Simulation summary

| Compound | Space group | Case | Functional | Remark | Result |
|---|---|---|---|---|---|
| HgRb2GeSe4 | - | film, in (001) orientation,, about 14 Å thick (on the ordered crystal's own axes), with Te for the outermost Se | DFT (r2SCAN) | doubtful: the cells may differ in a second way, such as a distortion that only some of them made, so their differences needn't come from the stated change | E_vac − E_CBM 3.68 eV |
| Cd8S3Se5 | P3m1 | bromine dopant on a selenium site (Br_Se) (site 2 of 5), 1 in 15 | DFT (PBEsol) | - | calculated energy gap between occupied and unoccupied states 0.000 eV |
| Al5BN3As3 | P3m1 | P substituting for N (site 1 of 3), 1 in 12 | DFT-LDA | doubtful: it includes the strain energy of another functional's geometry | ΔE_sub 1.66 eV |
| RbLiCrO4 | P63 | Hg substituting for Li, 1 in 6 | GW (G0W0@HSE06) | - | calculated energy gap between occupied and unoccupied states 2.626 eV |
| Al2In3P4As | C2 | (100) surface, 9.1 Å film | hybrid DFT (HSE06) | - | calculated direct gap E_g,dir 1.420 eV |
| Ga5Mg | R32 | neutral gallium-on-magnesium antisite defect (Ga_Mg), 24-atom cell | DFT-LDA | - | D(E) averaged from about 0.4 eV below to about 0.4 eV above E_F 0.362 states/eV per atom |
| Al3Au8La3 | P-1 | neutral lanthanum vacancy (V_La) (8-fold site), 28-atom cell | DFT (PBEsol) | - | D(E) averaged from about 0.4 eV below to about 0.4 eV above E_F 0.499 states/eV per atom |
| ZrNi2Zn3 | P6/mmm | neutral Ni-on-Zn antisite, 36-atom cell, from the pure elements | MACE-MPA-0 (machine-learned potential) | - | defect formation enthalpy ΔH_f 0.02 eV |
| Ga2PdIrLa | P4/nmm | (100) surface, 8.5 Å film | DFT (r2SCAN) | - | D(E) averaged from about 0.2 eV below to about 0.2 eV above E_F 0.576 states/eV per atom |
| FeMnTi2 | P4/mmm | - | DFT (PBEsol) | - | min. optical phonon freq. at Γ (imag. as negative) 161.4 1/cm |
| Ni9Ti2Zr | R-3m | (0001) surface, 6.2 Å film | r2SCAN+SOC | - | surface energy γ 2.51 J m-2 |
| BeHg3Te3S | Pm | - | r2SCAN50 | - | calculated band gap 2.33 eV |
| WMoS2Se2 | Pmc21 | sheet, 2 layers | vdW-DF3-opt2 | - | hole effective mass (harmonic mean over directions) 1.246 m₀ |
| AuIr2Sc4 | R-3m | zinc dopant on a gold site (Zn_Au), 1 in 4 | DFT (PBEsol) | - | ΔE_sub 0.90 eV |
| In3Ga3SSe5 | Cm | sheet, 1 layer | DFT-LDA | - | calculated band gap 1.39 eV |
| Pd4RhSc5 | P4/mmm | (101) surface, 12.8 Å film | r2SCAN+SOC | - | work function φ 3.55 eV |
| HgSbP | P3m1 | (11-20) surface, 7.7 Å film | N12-SX | - | calculated band gap 0.71 eV |
| Sn4Ti6Hf | R-3m | - | r2SCAN+SOC | - | D(E) averaged from about 0.4 eV below to about 0.4 eV above E_F 0.962 states/eV per atom |
| PdNi2Si3 | P4mm | Al substituting for Si (site 1 of 6), 1 in 24 | DFT (PBEsol) | - | D(E) averaged from about 0.4 eV below to about 0.4 eV above E_F 0.273 states/eV per atom |
| YSc7N8 | Fm-3m | neutral N vacancy (next to 6 Sc), 32-atom cell, from the pure elements | r2SCAN+SOC | doubtful | defect formation enthalpy ΔH_f 3.83 eV |
| Rb4RhO4 | C2/m | - | TASK | doubtful | effective mass of electrons 7.33 m₀ |
| B8P2As2Bi3Sb | Pm | - | hybrid DFT (HSE06) | - | calculated band gap 0.77 eV |
| Y3PtGa3 | P-1 | Ge substituting for Ga (next to 1 Ga and 3 Pt), 1 in 12 | PET-OMAD-S (machine-learned potential) | - | ΔE_sub -0.25 eV |
| Zn2BaSi2 | I4/mmm | neutral oxygen at an interstitial site (O_i), 25-atom cell, from the pure elements | DFT (PBEsol) | - | defect formation enthalpy ΔH_f -2.41 eV |